Calculated properties

When an In atom (bonded to 5 O; 3.72 Å from the defect) at interstitial H (charge -1; as H on metal; nearest metals Zn at 1.6 Å, Zn at 1.8 Å, Ga at 2.8 Å, Ga at 3.0 Å and In at 3.1 Å) in InGaZnO4 quenched into the amorphous state at 3 K ps⁻¹ is calculated with HSE06 on r²SCAN geometries (remark: such values missed their lab check, which had only other elements; a learned potential made the glass; usually not the lowest form at this charge), the quadrupole coupling C_Q of ¹¹⁵In is 440 MHz.